{"compound": "Sc₂SbS₇", "space_group": "C2", "method": "r2SCAN+rVV10", "volume per atom [Å³ per atom]": 23.3}
{"compound": "TiRuS₃", "space_group": "Pm", "method": "r2SCAN+rVV10", "magnetic moment [Bohr magnetons per atom]": 0.00}
{"compound": "Cu4TaO4", "space_group": "P1", "method": "r²SCAN", "volume per atom [Å³ per atom]": 12.2}
{"compound": "alpha-quartz GeO2", "space_group": "P3121", "method": "r2SCAN+U", "magnetic moment [Bohr magnetons per atom]": 0.00}
{"compound": "Mn₂IrPt(110)", "space_group": "Cmmm", "method": "r²SCAN", "γ_surf [J/m^2]": 2.05}
{"compound": "WNi₃P₅", "space_group": "P2₁/m", "method": "r2SCAN+rVV10", "crystallographic density Dx [g/cm3]": 7.23, "E_compound − E_competing phases [meV/atom]": 51, "cohesive energy of the solid [eV atom⁻¹]": 4.98, "DOS(EF) [per eV per atom]": 0.30}
{"compound": "CoRhIn₂(110)", "space_group": "Fm3̄m", "method": "r²SCAN", "γ_surf [J/m^2]": 1.18}
{"compound": "YNb₃C₃", "space_group": "P3̄1m", "method": "r²SCAN", "crystallographic density Dx [g/cm3]": 6.95, "E_compound − E_competing phases [meV/atom]": 64, "cohesive energy of the solid [eV atom⁻¹]": 7.18, "DOS(EF) [per eV per atom]": 0.28}
{"compound": "ZnHfRuO₆", "space_group": "P2₁2₁2₁", "method": "r2SCAN+rVV10", "site magnetic moment (max.) [μ_B]": 1.04, "saturation magnetisation μ_0M_s [T]": 0.23, "spin polarization ratio at the Fermi energy (absolute value) [%]": 100, "E(lowest non-FM order) − E(FM) [meV per magnetic atom]": 7}
{"compound": "Ti₃CrCo₆Si₂", "space_group": "P3m1", "method": "r²SCAN", "site magnetic moment (max.) [μ_B]": 2.99, "saturation magnetisation μ_0M_s [T]": 0.52, "spin polarization ratio at the Fermi energy (absolute value) [%]": 4, "E(lowest non-FM order) − E(FM) [meV per magnetic atom]": 19}
{"compound": "TiMo₃Sn₂", "space_group": "P3m1", "method": "r²SCAN", "E_form [eV atom⁻¹]": -0.04}
{"compound": "NbCuAu₄As₂", "space_group": "C2/m", "method": "the learned potential PET-MAD, at its own relaxed structure and not DFT's", "volume after relaxation with a machine learning potential [Å³ per atom]": 17.69, "formation energy ΔEf with structures relaxed and evaluated by a machine-learned interatomic potential [eV atom⁻¹]": -0.146, "machine-learned force field energy above the hull of competing phases at MLFF-optimised geometries [meV/atom]": 96}